Computed values

With DFT (r2SCAN), we obtain for a Sn_Cu center (site 1 of 2) in Cu3PS4 (Pmn2_1) (1-in-12 replacement) a substitution energy of 2.3 eV.
With DFT (r2SCAN), we obtain for Mo substituting for Cr (6-fold site) in Cr3AgO8 (P-1) (1 in 9) a substitution energy of 0.9 eV.
Calculations on an O_N center (next to 2 Nb and 4 Ti) in Ti3Nb2C2N3 (I4/mmm) (1-in-15 replacement) with DFT (r2SCAN) yield a substitution energy of -1.9 eV.
With OFR2, we obtain for a Cd_Ga center in Sc4Ru2GaSn (R-3m) (1-in-4 replacement) (remark: doubtful: it includes the strain energy of another functional's geometry) a substitution energy of 0.8 eV.
With SevenNet-0 (machine-learned potential), we obtain for Sc substituting for Zr (next to 5 Rh and 3 Ru) in Zr3RuRh2 (P-3m1) (1 in 18) a substitution energy of -0.6 eV.
Calculations on a Pb_Ag center in PtAg (Pmmn) (1-in-16 replacement) with DFT (PBEsol) yield a substitution energy of 0.3 eV.
With DFT (r2SCAN), we obtain for a Sb_P center in rock-salt InP (Fm-3m) (1-in-16 replacement) a substitution energy of 0.6 eV.
With MS-B86bl, we obtain for Te substituting for I (site 1 of 2) in CsRb2YI6 (R3) (1 in 18) (remark: doubtful: it includes the strain energy of another functional's geometry) a substitution energy of 2.0 eV.
With SCAN+rVV10, we obtain for a Zn_Cu center in MgPdCuO4 (Imma) (1-in-4 replacement) (remark: doubtful: it includes the strain energy of another functional's geometry) a substitution energy of -1.5 eV.
With PET-OMat-S (machine-learned potential), we obtain for an Ag_Ir center in Mg3Y3Ir2Al (P31m) (1-in-6 replacement) a substitution energy of 0.8 eV.
With rev-vdW-DF2, we obtain for an In_Ga center (site 4 of 4) in Ga4Al3N7 (Cm) (1-in-8 replacement) (remark: doubtful: it includes the strain energy of another functional's geometry) a substitution energy of 1.6 eV.
Calculations on a Bi_Ti center in HfTiSe3Te (P2_1/m) (1-in-4 replacement) with r2SCAN+D3(BJ) yield a substitution energy of 3.2 eV.
Calculations on a Bi_V center in tetragonal spinel ZnV2O4 (1-in-8 replacement) with DFT (PBEsol) yield a substitution energy of 4.6 eV.
Calculations on a Ti_Sc center in ScZr3O (Pm-3m) (1-in-8 replacement) with PET-MAD-S 1.6 (machine-learned potential) yield a substitution energy of 0.0 eV.
Calculations on Al substituting for Si (next to 10 Mo) in WMo9Ge4Si2 (P1) (1 in 4) with DFT (r2SCAN) yield a substitution energy of 0.3 eV.
With DFT (PBEsol), we obtain for a Sn_Al center in MgSc2Ru4Al (P4/mmm) (1-in-4 replacement) a substitution energy of 0.3 eV.
Calculations on a Pb_Ta center in M-type GdTaO4 (C2/c) (1-in-4 replacement) with DFT (r2SCAN) yield a substitution energy of 9.9 eV.
With PET-OMAD-S (machine-learned potential), we obtain for Bi substituting for Nb (6-fold site) in NbSeO5 (P1) (1 in 4) a substitution energy of 6.8 eV.
With SOGGA, we obtain for a Ge_As center (next to 3 Au and 6 Ca) in CaAuAs (P31m) (1-in-9 replacement) a substitution energy of 0.7 eV.
Calculations on a Mg_Ti center in ZrTiFe2 (P4/mmm) (1-in-8 replacement) with DFT (PBEsol) (remark: doubtful) yield a substitution energy of 1.5 eV.
Calculations on a Cl_Se center (site 1 of 2) in Nb2MoSe2Te4 (P3m1) (1-in-8 replacement) with r2SCAN+rVV10 (remark: doubtful: the cells may differ in a second way, such as a distortion that only some of them made, so their differences needn't come from the stated change) yield a substitution energy of 0.3 eV.
Calculations on a Cd_Ga center (site 2 of 3) in Ba2Au3Ga4Ge (C222) (1-in-12 replacement) with SevenNet-0 (machine-learned potential) yield a substitution energy of 0.1 eV.
With vdW-DF-cx, we obtain for an Au_Hf center (4-fold site) in Hf3Si2 (P4/mbm) (1-in-24 replacement) (remark: doubtful: it includes the strain energy of another functional's geometry) a substitution energy of 0.8 eV.
With r2SCAN+rVV10, we obtain for a Zn_Ti center in Ti2AlC MAX phase (P6_3/mmc) (1-in-16 replacement) a substitution energy of 3.3 eV.
Calculations on a Se_Bi center in Bi2Si3O9 (P6_3/m) (1-in-4 replacement) with r2SCAN+D4 yield a substitution energy of 5.4 eV.
Calculations on Se substituting for P in InGa2AlP4 (I-4) (1 in 16) with hybrid DFT (HSE06) yield a substitution energy of 0.9 eV.
With DFT (PBEsol), we obtain for a N_O center (site 1 of 3) in HfAsO4F (C2/m) (1-in-16 replacement) a substitution energy of 4.8 eV.
Calculations on a Ni_Sn center in chalcopyrite ZnSnAs2 (1-in-8 replacement) with r2SCAN+rVV10 (remark: doubtful) yield a substitution energy of 1.5 eV.
Calculations on Au substituting for Al in fluorite-type PtAl2 (Fm-3m) (1 in 16) with r2SCAN+SOC (remark: doubtful) yield a substitution energy of 1.6 eV.
Calculations on a Bi_Sn center in Pd2CuSn (P4/mmm) (1-in-8 replacement) with DFT (r2SCAN) (remark: doubtful) yield a substitution energy of 1.3 eV.
Calculations on Cd substituting for Ag (9-fold site) in MgAgSb (I-4c2) (1 in 8) with DFT (PBEsol) (remark: doubtful: a label or description may not fit the structure that was computed) yield a substitution energy of 0.7 eV.
With rVV10, we obtain for a Sb_Te center in Mo2ReS5Te (Cm) (1-in-4 replacement) a substitution energy of -0.2 eV.